According to r2SCAN, PtZn2Au (P4/mmm) has a volume of 14.9 Å³ per atom. According to PBEsol, Rh2ZnSi (No. 123) has a lowest optical phonon at the zone centre (negative if imaginary) of 94.78 cm⁻¹. According to r2SCAN, Na2VI3F (No. 71) has a largest spin moment on one atom of 2.362 μB. At the LDA level, CuMgPtSb (F-43m) shows a volume of 16.3 Å³ per atom. According to r2SCAN, Co2C (Pnnm) (+2.4% uniaxial strain along [100]) has a lowest optical phonon at the zone centre (negative if imaginary) of 129.6 cm⁻¹. According to PBEsol, Mg2SnSiP4 (I-4) (remark: without LO-TO splitting) has a top optical phonon of 461 cm⁻¹. At the HSE06 level, Ag2In (C2/c) shows a density of states within about 0.4 eV of the Fermi level of 0.249 states/eV per atom. At the mTASK level, SrLa2O4 (C2/m) shows a mean electron mass of 1.72 electron masses. At the HSE06 level, MgCd3SeTe3 (No. 156) (uniaxial strain ε = +0.75% along [11-20]) shows a volume of 33.4 Å³ per atom. According to PBEsol, Li2GaScO4 (No. 10) has a shear modulus (Hill average) of 72.42 GPa, a Young's modulus (Hill average) of 181.3 GPa, a Poisson's ratio (Hill average) of 0.252, a longitudinal speed of sound in a polycrystal of 7.172 km/s and a transverse speed of sound in a polycrystal of 4.133 km/s. At the PBEsol level, CuAg3In (No. 8) shows an energy of formation of 0.00 eV per atom. At the PET-OMat-S (machine-learned potential) level, Ga2AlB2Sb5 (No. 160) (remark: without LO-TO splitting) shows a top optical phonon of 553 cm⁻¹. At the r2SCAN level, Ag4Ti2S2Te3Se (P1) shows a hole mass (harmonic mean over directions) of 0.568 m_e, a shear modulus (Hill average) of 9.41 GPa, a Young's modulus (Hill average) of 25.94 GPa, a Poisson's ratio (Hill average) of 0.378 and a longitudinal speed of sound in a polycrystal of 2.974 km/s. At the LDA level, Cu3Te2 (No. 164) shows a lowest optical phonon at the zone centre (negative if imaginary) of 78.78 cm⁻¹. According to PBEsol, Au2CdSiS4 (No. 31) (fixed Au2ZnSiS4 cell) has a lowest optical phonon at the zone centre (negative if imaginary) of 14.27 cm⁻¹, a mean electronic relative permittivity of 8.928 and a long-wavelength refractive index (mean over directions) of 2.988. According to r2SCAN, Ag2Cd2I5Cl (No. 8) (remark: doubtful) has a hole mass (harmonic mean over directions) of 0.881 m_e.